DFT results

the reaction MoCp(CO)2(NO)* → MoCp(CO)(NO)* + CO* on Mo(321) precovered with 10.8 NH per nm², 1.67 nm² cell by harmonic transition-state theory on rev-vdW-DF2 (remark: this method missed its lab check on clean surfaces' barriers; the surface itself rearranges; an adsorbed state may be short-lived; it may split as it lands; the saddle has no imaginary mode on a rigid slab; an earlier saddle may be higher; may be too fast, as any rise to the separated fragments isn't counted) => 200 °C forward rate constant, log10(k/s⁻¹) 11.8, 300 °C forward rate constant, log10(k/s⁻¹) 11.5, 400 °C forward rate constant, log10(k/s⁻¹) 11.3
reaction Ru(CO)2* → Ru(CO)* + CO* on Ru/Si-terminated CsCl-type RuSi(110) precovered with 8.2 SiCl per nm², cell cross-section 0.97 nm^2 by harmonic transition-state theory on optB88-vdW//rev-vdW-DF2 (remark: the same calculation in rev-vdW-DF2 missed its lab check on clean surfaces' barriers; the surface itself rearranges; the layer rearranges into a higher form than its reference, and a lower one may exist; the layer has a lower arrangement that the search missed; the barrier may be too high, as the path starts above the reactants' lowest state; the search may have missed a lower arrangement of the layer; the layer is metastable; no saddle was found on the path) => 200 °C forward rate constant, log10(k/s⁻¹) 1.5, 300 °C forward rate constant, log10(k/s⁻¹) 3.5, 400 °C forward rate constant, log10(k/s⁻¹) 5.0
reaction SiH4* → SiH3* + H* on Si-terminated CoSi2(111) precovered with 6.3 CH2CHCH2 per nm², cell cross-section 1.12 nm^2 by harmonic transition-state theory on RPBE//rev-vdW-DF2 (remark: the surface itself rearranges; the barrier may be too high, as the path starts above the reactants' lowest state; the layer rearranges into a higher form than its reference, and a lower one may exist; the search may have missed a lower arrangement of the layer; the barrier may be too low, as DFT didn't follow the whole path; the reactant is unbound in this method, so this means little) => 200 °C forward rate constant, log10(k/s⁻¹) -17.7, 300 °C forward rate constant, log10(k/s⁻¹) -12.7, 400 °C forward rate constant, log10(k/s⁻¹) -9.1
reaction Ni(CH2CHCH2)(Cp)* → Ni(cyclo[CCHCHCHCH])(CH2CHCH2)* + H* on Ni/Si-terminated NiSi(111) precovered with 1.7 CH2CHCH2 per nm², cell cross-section 1.16 nm^2 by harmonic transition-state theory on rev-vdW-DF2 (remark: this method missed its lab check on clean surfaces' barriers; the barrier may be far too high, as the path may not begin at the reactant's lowest pose; may be too fast, as any rise to the separated fragments isn't counted) => 200 °C forward rate constant, log10(k/s⁻¹) 4.3, 300 °C forward rate constant, log10(k/s⁻¹) 5.8, 400 °C forward rate constant, log10(k/s⁻¹) 6.9, base-10 logarithm of the reaction probability per incident gas molecule at 300 °C, if not blocked by the layer 0.0
the reaction Al(N(CH3)2)(Me-amd)* → Al(N(CH3)2)* + Me-amd* on Al-terminated NiAl(100), Me-amd: N,N'-dimethylacetamidinate by harmonic transition-state theory on RPBE//rev-vdW-DF2 => 200 °C forward rate constant, log10(k/s⁻¹) 13.0, 300 °C forward rate constant, log10(k/s⁻¹) 13.1, 400 °C forward rate constant, log10(k/s⁻¹) 13.1, log10 of the backward rate constant in site⁻¹ s⁻¹ at 300 °C and unit coverages 8.3
the reaction CH3CHC* → CH2CHC* + H* on Al/Cu-terminated θ-CuAl2(101) by harmonic transition-state theory on optB88-vdW//rev-vdW-DF2 (remark: the same calculation in rev-vdW-DF2 missed its lab check on barriers) => 200 °C forward rate constant, log10(k/s⁻¹) -0.5, 300 °C forward rate constant, log10(k/s⁻¹) 1.8, 400 °C forward rate constant, log10(k/s⁻¹) 3.4, log10 of the backward rate constant in site⁻¹ s⁻¹ at 300 °C and unit coverages 4.3
the reaction Ru(chd)(CO)3* → Ru(cyclo[CH2CHCHCHCHCH])(CO)3* + H* on Al-terminated RuAl(100) precovered with 1.9 CH3CH(CH2)CH3 per nm², 1.61 nm² cell, chd: 1,3-cyclohexadiene by harmonic transition-state theory on optB88-vdW//rev-vdW-DF2 (remark: the same calculation in rev-vdW-DF2 missed its lab check on clean surfaces' barriers; may be too fast, as any rise to the separated fragments isn't counted) => 200 °C forward rate constant, log10(k/s⁻¹) 2.4, 300 °C forward rate constant, log10(k/s⁻¹) 4.4, 400 °C forward rate constant, log10(k/s⁻¹) 5.8
the reaction AlI* + H* → Al* + HI* on Al/Cu-terminated η2-CuAl(001) (axes b < c < a) by harmonic transition-state theory on r²SCAN+rVV10//rev-vdW-DF2 (remark: the same calculation in rev-vdW-DF2 missed its lab check on barriers; the path's real top is probably higher; probably too high; only an estimate, as no saddle converged) => log10(k_f/s⁻¹) at 200 °C, per site at unit coverages -4.5, log10(k_f/s⁻¹) at 300 °C, per site at unit coverages -1.3, log10(k_f/s⁻¹) at 400 °C, per site at unit coverages 1.0, log10 of the backward rate constant in site⁻¹ s⁻¹ at 300 °C and unit coverages 13.1
reaction RuCp2* → Ru(Cp)* + (Cp)* on Ru(0001) precovered with 7.5 CO per nm², cell cross-section 1.59 nm^2 by harmonic transition-state theory on RPBE//rev-vdW-DF2 (remark: DFT didn't follow the whole path; may be too fast, as any rise to the separated fragments isn't counted; the reactant is unbound in this method, so this means little) => 200 °C forward rate constant, log10(k/s⁻¹) 0.0, 300 °C forward rate constant, log10(k/s⁻¹) 2.2, 400 °C forward rate constant, log10(k/s⁻¹) 3.8
reaction HI* → H* + I* on Al/Rh-terminated RhAl(110) precovered with 4.9 I per nm², cell cross-section 1.01 nm^2 by harmonic transition-state theory on rev-vdW-DF2 (remark: this method missed its lab check on clean surfaces' barriers; an adsorbed state may be short-lived; a lower path, on which other bonds change too, may exist) => 200 °C forward rate constant, log10(k/s⁻¹) 9.2, 300 °C forward rate constant, log10(k/s⁻¹) 9.8, 400 °C forward rate constant, log10(k/s⁻¹) 10.1
splitting of adsorbed WO2Cl2 into adsorbed WO2Cl and one Cl adatom on the Si-terminated (112) face of tetragonal WSi2 precovered with chlorine at an areal density of 8.0 atoms/nm², cell cross-section 1.24 nm^2 by harmonic transition-state theory on rev-vdW-DF2 (remark: this method missed its lab check on clean surfaces' barriers; the surface itself rearranges; the layer rearranges into a higher form than its reference, and a lower one may exist; an adsorbed state may be short-lived; the layer has a lower arrangement that the search missed; the saddle has no imaginary mode on a rigid slab; may include a further rebuilding of the surface; may be too fast, as any rise to the separated fragments isn't counted) => 200 °C forward rate constant, log10(k/s⁻¹) 11.0, 300 °C forward rate constant, log10(k/s⁻¹) 11.2, 400 °C forward rate constant, log10(k/s⁻¹) 11.4
*CH3CHCH2 → *CH2CHCH2 + *H over Rh(100) by harmonic transition-state theory on r²SCAN+rVV10//rev-vdW-DF2 (remark: the same calculation in rev-vdW-DF2 missed its lab check on barriers) => 200 °C forward rate constant, log10(k/s⁻¹) 11.5, 300 °C forward rate constant, log10(k/s⁻¹) 11.7, 400 °C forward rate constant, log10(k/s⁻¹) 11.8, log10 of the backward rate constant in site⁻¹ s⁻¹ at 300 °C and unit coverages 6.1, base-10 logarithm of the reactive sticking coefficient at 300 °C 0.0
reaction Ir(C2H4)2(Cp)* → Ir(C2H4)2* + (Cp)* on Ir(111) precovered with 1.2 (Cp) per nm², cell cross-section 1.61 nm^2 by harmonic transition-state theory on optB88-vdW//rev-vdW-DF2 (remark: the same calculation in rev-vdW-DF2 missed its lab check on clean surfaces' barriers; DFT didn't follow the whole path; may be too fast, as any rise to the separated fragments isn't counted) => 200 °C forward rate constant, log10(k/s⁻¹) 1.6, 300 °C forward rate constant, log10(k/s⁻¹) 3.4, 400 °C forward rate constant, log10(k/s⁻¹) 4.7
CH3NH(ads) → CH3N(ads) + H(ads) on tetragonal MoSi2(110) (Mo/Si termination) by harmonic transition-state theory on RPBE//rev-vdW-DF2 => 200 °C forward rate constant, log10(k/s⁻¹) 3.0, 300 °C forward rate constant, log10(k/s⁻¹) 4.8, 400 °C forward rate constant, log10(k/s⁻¹) 6.1, log10 of the backward rate constant in site⁻¹ s⁻¹ at 300 °C and unit coverages -0.1
reaction Co(iPr-amd)2* → Co(iPr-amd)* + iPr-amd* on Co/Si-terminated CoSi(100) precovered with 10.2 H per nm², 1.56 nm² cell, iPr-amd: N,N'-diisopropylacetamidinate by harmonic transition-state theory on RPBE//rev-vdW-DF2 (remark: close to its periodic image, so may depend on the cell's size; only an estimate, as no saddle converged; may be too fast, as any rise to the separated fragments isn't counted; may be bound too weakly, as this method favours another spin; the reactant is unbound in this method, so this means little) => 200 °C forward rate constant, log10(k/s⁻¹) 13.0, 300 °C forward rate constant, log10(k/s⁻¹) 13.1, 400 °C forward rate constant, log10(k/s⁻¹) 13.1
reaction IrF* → Ir* + F* on Al/Ir-terminated IrAl(110) precovered with 15.6 Al per nm², cell cross-section 1.02 nm^2 by harmonic transition-state theory on RPBE//rev-vdW-DF2 (remark: no saddle, as the path falls straight to the products) => 200 °C forward rate constant, log10(k/s⁻¹) 7.7, 300 °C forward rate constant, log10(k/s⁻¹) 8.5, 400 °C forward rate constant, log10(k/s⁻¹) 9.1
reaction Ti(N(CH3)2)2Cl2* → Ti(N(CH3)2)Cl2* + N(CH3)2* on Si/Ti-terminated C54-TiSi2(131) (axes a < b < c) by harmonic transition-state theory on RPBE//rev-vdW-DF2 (remark: it probably has a faster way to split) => 200 °C forward rate constant, log10(k/s⁻¹) 8.0, 300 °C forward rate constant, log10(k/s⁻¹) 8.8, 400 °C forward rate constant, log10(k/s⁻¹) 9.4, log10 of the backward rate constant in site⁻¹ s⁻¹ at 300 °C and unit coverages -5.6, base-10 logarithm of the reactive sticking coefficient at 300 °C -5.3
reaction Ni(CH2CHCH2)(Cp)* → Ni(Cp)* + CH2CHCH2* on Al-terminated Ni2Al3(10-11) by harmonic transition-state theory on r²SCAN+rVV10//rev-vdW-DF2 (remark: the same calculation in rev-vdW-DF2 missed its lab check on barriers) => 200 °C forward rate constant, log10(k/s⁻¹) 8.7, 300 °C forward rate constant, log10(k/s⁻¹) 9.4, 400 °C forward rate constant, log10(k/s⁻¹) 9.9, log10 of the backward rate constant in site⁻¹ s⁻¹ at 300 °C and unit coverages -21.6, base-10 logarithm of the reactive sticking coefficient at 300 °C 0.0
the reaction SiH2I2* → SiH2I* + I* on Si-terminated TaSi2(10-12) precovered with 3.9 N(CH3)2 per nm², 1.53 nm² cell by harmonic transition-state theory on rev-vdW-DF2 (remark: this method missed its lab check on clean surfaces' barriers; an adsorbed state may be short-lived; it may split as it lands; the layer rearranges into a higher form than its reference, and a lower one may exist; only an estimate, as no saddle converged) => 200 °C forward rate constant, log10(k/s⁻¹) 3.8, 300 °C forward rate constant, log10(k/s⁻¹) 5.2, 400 °C forward rate constant, log10(k/s⁻¹) 6.2
the reaction Hf(HI)NI* → HfNI* + HI* on Hf/N-terminated HfN(100) by harmonic transition-state theory on r²SCAN+rVV10//rev-vdW-DF2 (remark: the same calculation in rev-vdW-DF2 missed its lab check on barriers; a lower path, on which other bonds change too, may exist; freeing the products takes more than this barrier; the saddle is mainly another motion than the bond's breaking; a reactant or product has no intact minimum) => 200 °C forward rate constant, log10(k/s⁻¹) 8.7, 300 °C forward rate constant, log10(k/s⁻¹) 9.3, 400 °C forward rate constant, log10(k/s⁻¹) 9.8
the reaction TiCl4* → TiCl3* + Cl* on Al-terminated γ-TiAl(110) precovered with 3.7 CH3CH(CH2)CH3 per nm², 1.37 nm² cell by harmonic transition-state theory on optB88-vdW//rev-vdW-DF2 (remark: the same calculation in rev-vdW-DF2 missed its lab check on clean surfaces' barriers; the layer rearranges into a higher form than its reference, and a lower one may exist; the barrier may be too high, as the path starts above the reactants' lowest state; the surface itself rearranges; may include a further rebuilding of the surface; may be too fast, as any rise to the separated fragments isn't counted) => 200 °C forward rate constant, log10(k/s⁻¹) 10.3, 300 °C forward rate constant, log10(k/s⁻¹) 10.9, 400 °C forward rate constant, log10(k/s⁻¹) 11.3